crystal; system; functional; remark; E_rem, lowest value among the sites found, any ligands sourced from the surface [eV]
initially bare Ge(100), with buckled dimers (p(2×2)), after adsorbing 9.4 N per nm²; removal of one surface atom as Ge(g), 1.28 nm² cell; r2SCAN+rVV10; "not checked against measurements; a rebuilt layer, which a real surface needn't reach; an upper bound"; 5.82
initially unpassivated copper (111) surface with chlorine adsorbed to an areal density of 1.5 atoms/nm²; removal of one surface atom as CuCl(g), 0.66 nm² cell; RPBE//r2SCAN+rVV10; "not checked against measurements; an upper bound"; 2.93
H/diamond(100), coverage 15.8 H nm⁻², adsorbed on the clean 2×1 reconstruction with symmetric dimers; removal of one surface atom as CH2(g), 1.01 nm² cell; HSE06//r2SCAN+rVV10; "not checked against measurements; an upper bound; r2SCAN+rVV10's magnetism here may be an artefact"; 10.32
hydroxylated anatase TiO2(001), with 4.7 terminal OH per nm², after adsorbing 6.2 HCl per nm²; removal of one surface atom as TiCl4(g), 1.28 nm² cell; HSE06//r2SCAN+rVV10; "not checked against measurements; an upper bound"; 1.64
rearranged fluorinated wurtzite-type ZnO(10-10) with surface F, after 2-for-1 replacement of oxygen by fluorine (4.5 O replaced per nm²); removal of one surface atom as ZnF2(g), 1.34 nm² cell; HSE06//r2SCAN+rVV10; "not checked against measurements; a rebuilt layer, which a real surface needn't reach; an upper bound"; 2.73
reconstruction of the clean β-phase Ga2O3 (010) face, after HCl adsorption (10.2 molecules nm⁻²); removal of one surface atom as H2O(g), 1.37 nm² cell; r2SCAN+rVV10; "not checked against measurements; a rebuilt layer, which a real surface needn't reach; an upper bound"; 0.78
RuAl (110) surface, bare before adsorption, with 8.0 × 10¹⁴ Br atoms/cm² adsorbed; removal of one surface atom as Ru(g), 1.00 nm² cell; r2SCAN+rVV10; "not checked against measurements; an upper bound; r2SCAN+rVV10's magnetism here may be an artefact"; 6.92
Si(110) with a full top-site H termination (one H per top Si atom) after adsorbing 3.2 HF per nm²; removal of one surface atom as SiF4(g), 1.25 nm² cell; HSE06//r2SCAN+rVV10; "not checked against measurements; a rebuilt layer, which a real surface needn't reach; an upper bound"; 0.92